Simulation summary

- η-carbide Nb3Cr3C: DFT (PBEsol) (remark: doubtful: the average over energy may be far from the value at the Fermi level itself, and can even change the other way) N(E) within ~0.4 eV of EF 0.798 states/eV per atom
- Sc2Te in I4/mmm: r2SCAN meta-GGA N(E) within ~0.4 eV of EF 0.857 states/eV per atom
- TiAl5 in Cmmm, neutral Ti vacancy, 36-atom cell: DFT (PBEsol) N(E) within ~0.4 eV of EF 0.513 states/eV per atom
- Zr2NbSb in P4/mmm: r²SCAN+SOC N(E) within ~0.4 eV of EF 0.636 states/eV per atom